Calculated properties

the ZrPtSi(110) surface [F-43m, no. 216] (6.5 Å thick film) was studied in GGA-PBE, where its nearest-neighbor distance averaged over all atoms equals 2.553 angstrom, its slab thickness between the outermost nuclei equals 4.461 angstrom and its separation of the closest pair of atoms equals 2.471 angstrom.

Within GGA-PBEsol, the GaAl2As2Sb(11-20) surface [P3m1, no. 156] (8.3 Å thick film) is found to have a nearest-neighbor distance averaged over all atoms of 2.481 angstrom, a slab thickness between the outermost nuclei of 7.262 angstrom and a separation of the closest pair of atoms of 2.436 angstrom.

Within GGA-PBE, the (11-20) surface of Cr2AsSb [P-6m2] (5.7 Å film) is found to have a nearest-neighbor distance averaged over all atoms of 2.551 angstrom, a slab thickness between the outermost nuclei of 4.187 angstrom and a separation of the closest pair of atoms of 2.510 angstrom.

Within GGA-PBE, the PbGeO4(010) surface [Cmmm, no. 65] (3.4 Å thick film) is found to have a nearest-neighbor distance averaged over all atoms of 1.978 angstrom, a slab thickness between the outermost nuclei of 2.337 angstrom and a separation of the closest pair of atoms of 1.934 angstrom.